Computed values

We ran HSE06 hybrid DFT on I substituting for Br (site 2 of 2) in CaHBr2 (P-1) (1 in 16) and found that its substitutional energy is 0.59 eV.

When oxygen on the nitrogen site (ON) in epsilon-dititanium nitride (P42/mnm) (substitution level 1/8) is calculated with r2SCAN meta-GGA, the substitutional energy is -1.50 eV.

We ran PET-MAD-S 1.6 (machine-learned potential) on lead on the silver site (PbAg) in orthorhombic Ba5Ag2Sn (Fmmm) (substitution level 1/8) and found that its substitutional energy is -1.29 eV.

When Pb substituting for Sn in Nb6IrSn (Pm-3) (1 in 4) is calculated with mBEEF (remark: doubtful: it includes the strain energy of another functional's geometry), the substitutional energy is 1.13 eV.

When hafnium on the barium site (HfBa) in rhombohedral Ba3W2O9 (R-3c) (substitution level 1/6) is calculated with r2SCAN meta-GGA, the substitutional energy is 3.82 eV.

We ran HSE06 hybrid DFT on Al substituting for In (site 2 of 2) in In3GaAs2Sb2 (Amm2) (1 in 12) (remark: doubtful: it includes the strain energy of another functional's geometry) and found that its substitutional energy is -0.36 eV.

When beryllium on the gallium site (BeGa) (site 4 of 7) in orthorhombic Ga7P3As4 (Imm2) (substitution level 1/14) is calculated with mBEEF (remark: doubtful: it includes the strain energy of another functional's geometry), the substitutional energy is 0.91 eV.

When sulfur on the oxygen site (SO) (site 4 of 4) in monoclinic BaPbZr2O6 (Cm) (substitution level 1/18) is calculated with DFT (PBEsol), the substitutional energy is 3.55 eV.

We ran vdW-DF on indium on the cadmium site (InCd) (site 2 of 6) in trigonal cadmium oxide (P3m1) (substitution level 1/24) (remark: doubtful: it includes the strain energy of another functional's geometry) and found that its substitutional energy is -0.86 eV.

When sodium on the calcium site (NaCa) in tetragonal CaRuNiSi2 (I-4m2) (substitution level 1/5) is calculated with DFT (PBEsol), the substitutional energy is 1.82 eV.

When indium on the silicon site (InSi) in tetragonal Ba2Pt5Si (I4mm) (substitution level 1/4) is calculated with DFT (PBEsol), the substitutional energy is 2.07 eV.

When Pb substituting for Ga (next to 2 Ga, 3 Hf and 4 Zr) in HfZrGa2 (Cc) (1 in 16) is calculated with DFT (PBEsol), the substitutional energy is 1.39 eV.

When Al substituting for Mg in MgWRh6 (P4/mmm) (1 in 4) is calculated with rev-vdW-DF2 (remark: doubtful: it includes the strain energy of another functional's geometry), the substitutional energy is -1.32 eV.

We ran DFT (PBEsol) on Cl substituting for I in NbSe2IBr (P-1) (1 in 6) (remark: doubtful: it includes the strain energy of another functional's geometry) and found that its substitutional energy is -0.57 eV.

We ran r2SCAN meta-GGA on Ga substituting for Si in Nb5Si3 (P63/mcm) (1 in 12) and found that its substitutional energy is 0.73 eV.

We ran HSE06 hybrid DFT on tungsten on the niobium site (WNb) in tetragonal TaNbRu4Rh2 (P4/mmm) (substitution level 1/4) and found that its substitutional energy is 0.74 eV.

When iridium on the chromium site (IrCr) in L12 CrPt3 (Pm-3m) (substitution level 1/8) is calculated with r2SCAN meta-GGA (remark: doubtful), the substitutional energy is 1.93 eV.

When mercury on the indium site (HgIn) in orthorhombic Ag2BiInS4 (Pmn21) (substitution level 1/4) is calculated with AM05 (remark: doubtful: it includes the strain energy of another functional's geometry), the substitutional energy is 1.35 eV.

When Br substituting for Te in CuZn2GaTe4 (I-42m) (1 in 16) is calculated with PBEsol+D3(BJ) (remark: doubtful: it includes the strain energy of another functional's geometry), the substitutional energy is 0.10 eV.

When chlorine on the oxygen site (ClO) (next to 2 Al and 1 As) in orthorhombic aluminum arsenate (Cmmm) (substitution level 1/32) is calculated with SevenNet-0 (machine-learned potential), the substitutional energy is 4.34 eV.

We ran HSE06 hybrid DFT on yttrium on the hafnium site (YHf) in tetragonal hafnium germanate (P4/nbm) (substitution level 1/8) and found that its substitutional energy is 2.95 eV.

We ran HSE06 hybrid DFT on lead on the hafnium site (PbHf) in cubic Hf6Zr2N (Fm-3m) (substitution level 1/24) (remark: doubtful) and found that its substitutional energy is 0.32 eV.

When nickel on the gold site (NiAu) in rhombohedral Y2Rh3Au (R-3m) (substitution level 1/4) is calculated with BEEF-vdW (remark: doubtful: it includes the strain energy of another functional's geometry), the substitutional energy is -0.11 eV.

When Li substituting for Au in MgAu2Sn (P4/mmm) (1 in 16) is calculated with SCAN (remark: doubtful: it includes the strain energy of another functional's geometry), the substitutional energy is -0.60 eV.

When silver on the magnesium site (AgMg) (site 4 of 7) in orthorhombic Mg14YSn (Amm2) (substitution level 1/42) is calculated with OFR2 (remark: doubtful: it includes the strain energy of another functional's geometry), the substitutional energy is -0.29 eV.

We ran vdW-DF2 on germanium on the silicon site (GeSi) in tetragonal ScZr4TiSi4 (P4/m) (substitution level 1/16) (remark: doubtful: it includes the strain energy of another functional's geometry) and found that its substitutional energy is 0.18 eV.

We ran PET-OMat-S (machine-learned potential) on manganese on the magnesium site (MnMg) (site 3 of 3) in monoclinic Mg5Ag6Al (C2/m) (substitution level 1/10) and found that its substitutional energy is 1.07 eV.

When magnesium on the silver site (MgAg) in orthorhombic AgTaS3 (Cmcm) (substitution level 1/6) is calculated with HSE06 hybrid DFT (remark: doubtful: it includes the strain energy of another functional's geometry), the substitutional energy is -1.40 eV.

We ran DFT-LDA on platinum on the copper site (PtCu) (next to 6 Au and 6 Cu) in tetragonal Au4Cu5 (I4/mmm) (substitution level 1/15) (remark: doubtful: it includes the strain energy of another functional's geometry) and found that its substitutional energy is -0.09 eV.

When molybdenum on the chromium site (MoCr) in LiMgPdSn-type CrFeCoGa (substitution level 1/8) is calculated with PET-OMat-S (machine-learned potential), the substitutional energy is -0.08 eV.

We ran PET-OMAD-S (machine-learned potential) on W substituting for Ta (site 1 of 2) in Ta2TiSiC4 (P3m1) (1 in 8) and found that its substitutional energy is 0.99 eV.

We ran SCAN+rVV10 on sulfur on the phosphorus site (SP) in monoclinic Zn2Sn2PAs3 (C2) (substitution level 1/4) (remark: doubtful: it includes the strain energy of another functional's geometry) and found that its substitutional energy is -0.01 eV.